DFT results

compound; system; theory; remark; C_Q(²H) [MHz]; EFG asymmetry parameter η
InGaZnO4 in the amorphous state; "H atom (neighbours Zn at 1.71 Å (which has 4 O), Zn at 1.80 Å (4 O); nearest O at 2.58 and 2.69 Å) at an O vacancy holding two H (charge 0; as two H on metals; the missing O was bonded to 2 In, 1 Ga and 1 Zn; nearest metals Ga at 2.1 Å, In at 2.2 Å, Zn at 2.3 Å, In at 2.5 Å and Zn at 3.2 Å)"; r²SCAN; "such values missed their lab check, which had only other elements; a learned potential made the glass; the sign means little, as η is near 1"; -0.031; 0.98